Calculated properties

1. Ta2MgO6 (space group Cmmm): r2SCAN meta-GGA (remark: doubtful: it includes the strain energy of another functional's geometry) energy relative to the P42/mnm order 52.77 meV/atom